At the r2SCAN+rVV10 level, δ-ZnCl2(110)/wurtz-stannite Cu2CdSiS4(110), coincidence cell 2 shows a separation work of 0.470 J/m^2, a shortest film–substrate distance of 2.29 Å and an interfacial dipole of 0.838 eV.
At the r2SCAN+rVV10 level, Pm-3m TbZn(110) on Fm-3m MgO(100) shows a shortest film–substrate distance of 2.43 Å and an interfacial dipole of 1.91 eV.